{"formula": "InAlSeS", "sg": "P3m1", "xc": "LDA", "volume [A^3/atom]": 24.3}
{"formula": "Pb2SSe", "sg": "C2/m", "xc": "LDA", "volume [A^3/atom]": 25.8}
{"formula": "Cd2Cs2OSe2", "sg": "C2/m", "xc": "r²SCAN", "volume [A^3/atom]": 29.7}
{"formula": "SSe3TaW", "sg": "P3m1", "xc": "HSE06+D3(BJ)", "volume [A^3/atom]": 19.2}
{"formula": "Ge3La2Rh4Zn", "sg": "P-4m2", "xc": "HSEsol", "volume [A^3/atom]": 17.9}
{"formula": "Mg4STe3", "sg": "P3m1", "xc": "Hartree-Fock", "volume [A^3/atom]": 32.4}
{"formula": "TaRu3Ga2", "sg": "P4/mmm", "xc": "r2SCAN+SOC", "volume [A^3/atom]": 14.3}
{"formula": "BaLiN", "sg": "I4mm", "xc": "OFR2", "volume [A^3/atom]": 18.7}
{"formula": "AsB3N2", "sg": "I-4m2", "case": "external pressure of 2.5 GPa", "xc": "r²SCAN", "volume [A^3/atom]": 8.1}
{"formula": "GeIn2Se4Sn", "sg": "P2/m", "xc": "r²SCAN", "volume [A^3/atom]": 25.0}
{"formula": "full-Heusler AuBa2Sb", "xc": "r2SCAN+SOC", "volume [A^3/atom]": 35.2}
{"formula": "CdSe4TeZn4", "sg": "Imm2", "xc": "GGA-PBEsol", "volume [A^3/atom]": 24.5}